First-principles data

r2SCAN predicts that a Zn atom (bonded to 4 O; 3.44 Å from the defect) at an O vacancy (charge +2; the missing O was bonded to 2 In and 1 Ga; nearest metals In at 2.5 Å, In at 2.6 Å, Ga at 2.6 Å, Ga at 3.2 Å and Zn at 3.2 Å) in amorphous InGaZnO4 (cooled at 3 K/ps) (remark: such values missed their lab check; a learned potential made the glass) has a ⁶⁷Zn NQCC (C_Q) of 20.3 MHz and an EFG tensor asymmetry of 0.76.